Simulation summary

* NF3 adsorbed on Si(100)-(2×1), with one H on each dimer atom, coverage 0.85 per nm², reacted: split into NF (on Si) and 2 × F (on Si), 2 F-N bonds opened: ωB97M-V//r²SCAN+rVV10 (remark: not checked against measurements; other products may be lower) reactive adsorption energy from the gas (negative if exothermic) -7.43 eV
* SiI on Si-precovered (17.6 nm⁻²), Si-terminated C54-TiSi2(111), 1.36 nm² surface supercell: rev-vdW-DF2 (remark: this method missed its lab check on clean surfaces; the surface itself rearranges; the layer rearranges into a lower form than its reference; the layer has a lower arrangement that the search missed; the search may have missed a lower arrangement of the layer) ΔE_f (vs. SiH4(g), HI(g), H2(g)) -1.93 eV, weakening of adsorption relative to the clean surface (positive if weaker) -0.80 eV
* cubic AlP, Mg atom occupying an Al lattice site, net charge -1 e: DFT (r2SCAN) Mg-P bond length (4 nearest P atoms) 2.48 Å, radial force constant k_r between Mg and each of its 4 nearest P neighbours 5.0 eV/Å²
* Ga2Zr in #65, r2SCAN cell and atomic positions, with b > c > a: LAK ballistic-limit conductance per cross-sectional area, current crossing the (111) plane 0.421 ×10¹⁵ S/m²
* isolated neutral Ar–La diatomic system, lowest state found, repulsive part of V(R), classical collision of moving La with stationary Ar, lab-frame projectile energy: scalar-relativistic r²SCAN (remark: not checked against measurements) nuclear stopping cross section at 448 eV 765 eV Å², nuclear stopping cross section at 1343 eV 1350 eV Å², nuclear stopping cross section at 4477 eV 2220 eV Å², nuclear stopping cross section at 13431 eV 3270 eV Å²
* α-cristobalite SiO2(101) surface with 4.9 single silanol groups per nm², band of the bend of OH bonded to Hf and Si (one mode per cell) at the reacting site after the step O-H* + HfCl4 → O-HfCl3* + HCl, 1.6 nm² supercell: r²SCAN+rVV10 (remark: such values missed their lab check in r2SCAN+rVV10; the product may have lower forms) harmonic frequency 1136 1/cm, harmonic wavenumber after deuteration (H → D) 870 1/cm
* free-standing wurtzite (P6_3mc) GaN(10-10) slab with 6 cation layers, 2×1 in-plane cell, uptake of 1 NH3 per face per 33 Å²: PBEsol on r²SCAN+rVV10 geometries (remark: not checked against measurements) surface energy γ (mean of both faces, relative to the crystal and free NH3 at 0 K) 0.81 J/m², E_rel (refs. bulk P63mc WZ and free NH3, 0 K) 139.6 meV per cation, mean NH3 uptake energy per molecule, relative to the adsorbate-free film (negative if downhill) -1.977 eV
* gaseous GaH(NEtMe)⁺, cation of: (ethylmethylamido)hydridogallium: ωB97M-V//ωB97X-D3(BJ) ground-state 2S + 1 value 1
* the aqueous reaction HCl + Ti(OH)3(OTiF(OH)2) → TiFCl(OH)2 + Ti(OH)4, undissociated molecules at 1 mol/L in pure water, no explicit solvent: PBE0-D3(BJ)/SMD//B3LYP-D4 (remark: checked against only a few measurements) reaction Gibbs energy Δ_rG at 25 °C -18.0 kJ mol⁻¹
* thermal TaSi2 ALD on Si-terminated TaSi2(10-12) with Ta(N(CH3)2)5 as the tantalum precursor and SiH3N(CH3)2 as the subsequent co-reactant, doses: 10 Pa for 2 s then 100 Pa for 10 s, with 5 s purges: a mean-field microkinetic model on rev-vdW-DF2 (worse than guessing on published processes) (remark: this model missed its lab check; the model has no sink for the precursor's carbon, so any that stays limits growth; saturation is unsure, as dense layers rebuild the surface; no growth of TaSi2, with solid SiC favoured; that may be false, as this functional puts deposition too far uphill) net growth per cycle (GPC) of Si at 200 °C 0.00 atoms/nm², net growth per cycle (GPC) of Ta at 200 °C 0.00 atoms/nm², net growth per cycle (GPC) of Si at 300 °C 0.00 atoms/nm², net growth per cycle (GPC) of Ta at 300 °C 0.00 atoms/nm², net growth per cycle (GPC) of Si at 400 °C 0.00 atoms/nm², net growth per cycle (GPC) of Ta at 400 °C 0.00 atoms/nm²
* low-density a-InGaZnO4 (ρ = 5.24 g/cm³), O atom (bonded to 2 In and 1 Zn; to 1 In and 2 Zn without the defect; 2.58 Å from the defect) at an O vacancy holding two H (charge 0; as two H on metals; the missing O was bonded to 2 Ga and 1 Zn; nearest metals Zn at 1.7 Å, Ga at 2.0 Å, Ga at 2.7 Å, Zn at 2.8 Å and Zn at 3.5 Å): LAK on r²SCAN geometries (remark: such values missed their lab check; a learned potential made the glass; includes a lasting rearrangement of the glass) ¹⁷O quadrupole coupling constant (C_Q) 3.27 MHz
* free-standing (111) slab of monoclinic (P21/c) Hf0.5Zr0.5O2 with 5 cation layers, 1 HCl adsorbed on each side of the slab per 49 Å² cell, alternating Hf and Zr cation planes: r²SCAN+rVV10 (remark: not checked against measurements; sensitive to the arrangement of H) average cation Bader charge in cation layer 1 (counted from the surface with the higher vacuum level) 2.64 e, average cation Bader charge in cation layer 2 (counted from the surface with the higher vacuum level) 2.66 e, average cation Bader charge in cation layer 3 (counted from the surface with the higher vacuum level) 2.66 e, average cation Bader charge in cation layer 4 (counted from the surface with the higher vacuum level) 2.66 e, average cation Bader charge in cation layer 5 (counted from the surface with the higher vacuum level) 2.64 e
* second transition state in the aqueous cleavage of the Si-O bond of Si(CH3)3-OSiH3 (a cluster model of a low-k organosilicate) by NH2OH (by its O), 3 further explicit waters, etchant at 1 mol/L, associative path; at this point: Si-O breaks: B3LYP-D4/C-PCM silicon–oxygen separation along the bond to the leaving group 2.620 Å, imaginary frequency (absolute value) 75 1/cm
* isolated neutral Ga–Xe diatomic system, lowest-lying state found, unrestricted orbitals: scalar-relativistic r²SCAN N↑ − N↓ at 0.7 Å separation 3, N↑ − N↓ at 0.8 Å separation 1, N↑ − N↓ at 0.9 Å separation 1, N↑ − N↓ at 1 Å separation 1, N↑ − N↓ at 1.1 Å separation 1, N↑ − N↓ at 1.2 Å separation 1
* MoP in #187, free-standing (11-20) slab, 1.13 nm thick,, 7-atomic-layer film with current flowing along [1-100] at 300 K: PBEsol on rescaled r²SCAN geometries (remark: not checked against measurements; functionals differ widely on its moments; very sensitive to the Fermi level) ballistic-limit G/W (chemical potential shift Δμ = -0.2 eV) 6.04 G₀/nm, ballistic-limit G/W (chemical potential shift Δμ = -0.1 eV) 4.66 G₀/nm, ballistic-limit G/W (chemical potential shift Δμ = +0.1 eV) 5.22 G₀/nm, ballistic-limit G/W (chemical potential shift Δμ = +0.2 eV) 5.83 G₀/nm
* α-Al2O3 in #167, pair made of a C atom occupying an Al lattice site and the H interstitial, charge 0, C3 symmetry, local vibrational mode: the 4th highest of 4, 2-fold degenerate: DFT (r2SCAN) fraction of the mode's kinetic energy localized on the defect's C atom 0.60, kinetic energy distribution (KED) fraction for the more strongly contributing of 2 O atoms located 1.45 Å from the defect C 0.06, mode kinetic energy fraction on O at 1.45 Å from the defect C atom (lower value of 2 such neighbors) 0.06, mode kinetic energy fraction on O at 1.44 Å from the defect's C 0.06